PET-OMat-S (machine-learned potential) predicts that Zr2CuGa3 (space group R-3m) has a bulk modulus of 116 GPa.

EAM (force field) predicts that Co3Pd4Ni (space group Pmm2, orthorhombic) has a bulk modulus of 172 GPa.

DFT-HSE06 predicts that LiCN (space group Cc, monoclinic) (at a pressure of 0.5 GPa) has a bulk modulus of 28 GPa.

DFT-r2SCAN predicts that Sr4AuAg3 (space group Pmm2, orthorhombic) has a bulk modulus of 33 GPa.

PET-OMat-S (machine-learned potential) predicts that Ni4PtAl5 (space group P4/mmm) has a bulk modulus of 163 GPa.

EAM (force field) gives Ti5Mo4Cu (space group P4/mmm) a bulk modulus of 157 GPa.

DFT-PBEsol predicts that Ba2HgSe2F2 (space group P-4m2, tetragonal) has a bulk modulus of 50 GPa.

optPBE-vdW predicts that C15 ScNi2 has a bulk modulus of 139 GPa.

SevenNet-0 (machine-learned potential) predicts that PtIrNi (space group P3m1, trigonal) has a bulk modulus of 264 GPa.

PET-OMat-S (machine-learned potential) predicts that Co2BiAsS2 (space group P2_1, monoclinic) has a bulk modulus of 119 GPa.

DFT-PBEsol gives Hf2CrIr (space group P4/mmm, tetragonal) a bulk modulus of 184 GPa.

DFT-r2SCAN gives AlCrRh4Ga2 (space group P4/mmm, tetragonal) a bulk modulus of 208 GPa.

SevenNet-0 (machine-learned potential) gives LuAlB2O6 (space group R-3, rhombohedral) a bulk modulus of 165 GPa.

rVV10 predicts that C4HAs5 (space group P2_1/c, monoclinic) has a bulk modulus of 31 GPa.

PET-OMat-S (machine-learned potential) predicts that VCo2Ga (space group Pm-3m, cubic) has a bulk modulus of 173 GPa.

PET-OMat-S (machine-learned potential) gives MgLaCo2Sb2 (space group P-3m1, trigonal) a bulk modulus of 81 GPa.